anatase TiO2 (I41/amd), Pd substituting for Ti, 25% Pd | HISS | theoretical largest energy gap near the Fermi level 3.627 eV | theoretical highest occupied to lowest unoccupied eigenvalue gap 3.627 eV [observed: undoped TiO2 (anatase, I41/amd): band gap 3.2 eV (bulk)]